Simulation summary

Calculations on electrons in YbZn2Sb2 (P-3m1) with r2SCAN + spin-orbit coupling (remark: The undoped crystal's own electrons and holes change the coefficient by 10 μV/K or more up to 10²⁰ per cm³ at 300 K, up to 10²¹ at 600 K and up to 10²¹ at 900 K, and the second set's often at heavier doping and lower temperature too. Those values hang on the overlap, and on giving electrons and holes the same relaxation time. r2SCAN can close a real gap) yield a thermopower at 900 K for a doping level of 1e+18 cm⁻³ of -70 μV/K, a thermopower at 900 K for a doping level of 1e+19 cm⁻³ of -70 μV/K, a thermopower at 900 K for a doping level of 1e+20 cm⁻³ of -70 μV/K and a thermopower at 900 K for a doping level of 1e+21 cm⁻³ of -62 μV/K.
Calculations on conduction-band electrons in RuP₃ (P-1) with r2SCAN + spin-orbit coupling (remark: The undoped crystal's own electrons and holes change the coefficient by 10 μV/K or more up to 10¹⁸ per cm³ at 900 K, and the second set's often at heavier doping and lower temperature too. Those values hang on the gap, and on giving electrons and holes the same relaxation time. r2SCAN usually makes a gap too narrow. HSE06 gives these bands a gap of 1.91 eV) yield a peak relaxation-time-normalized power factor at room temperature of 9.1 ×10¹⁰ W/(m K² s), a peak relaxation-time-normalized power factor at 600 K of 22 ×10¹⁰ W/(m K² s) and a peak relaxation-time-normalized power factor at 900 K of 28 ×10¹⁰ W/(m K² s).